Calculated properties

crystal & case & method & remark & change in spin moment of the ferromagnetic slab upon adsorption [μB per molecule] \\
\hline
pristine Co(0001) & ordered monolayer of the alcohol C8H18O (R-OH → RO* + ½ H2, R = octyl), 3.81 molecules per nm², 1 per cell & optB88-vdW on rev-vdW-DF2 geometries & not checked against measurements; uncertain by about 0.2 μB & 0.1 \\